DFT results

Crystal & Space group & System & Method & Remark & Calculated band gap [eV] & observed \\
\hline
Ta5Ru & Cmmm & +3% shear strain between [010] and [100] & r2SCAN meta-GGA & - & 0.00 & - \\
Co13Ir3 & P4/mmm & - & HSE06 hybrid DFT & - & 0.00 & - \\
Si2BGe & C2/m & on the lattice of Si2CGe & BLYP & doubtful: a label or description may not fit the structure that was computed & 0.00 & - \\
TiSi2O6 & No. 21 & at 5 GPa & SCAN & - & 4.85 & - \\
magnesium boron nitride (Mg3BN3) & No. 123 & +2% biaxial strain in the (001) plane, other dimensions held & HSE12s & - & 1.23 & - \\
oxygen (O) & No. 63 & - & DSH & - & 2.98 & - \\
Mo2Nb2S7Se & No. 156 & - & rev-vdW-DF2 & - & 0.00 & - \\
Ba2Al2O5 & P4/mmm & at 20 GPa & PBE0 & - & 3.33 & - \\
Hg2Pb2SeTe3 & No. 115 & - & HSEsol & - & 0.97 & - \\
Cs4RbLiO2Se & P4/mmm & - & HSE06 hybrid DFT & - & 1.89 & - \\
Ni4HfMg & No. 216 & - & LAK & - & 0.00 & - \\
LiH3O2 & No. 12 & +1.5% biaxial strain in the (001) plane & r2SCANh & - & 6.42 & - \\
CdLi2SiS2Se2 & No. 9 & -0.75% biaxial strain in the (001) plane & HSE12 & - & 3.45 & - \\
Hf3Te2 & No. 139 & -1.2% biaxial strain in the (001) plane & r2SCAN+D3(BJ) & - & 0.00 & - \\
cubic lanthanum aluminate & No. 221 & - & revM06 & - & 6.77 & LaAlO3 (perovskite, R-3c): band gap 5.6 eV \\
AlNbO4 & Cmcm & on the lattice of AlVO4 & HSE06 hybrid DFT & - & 5.10 & - \\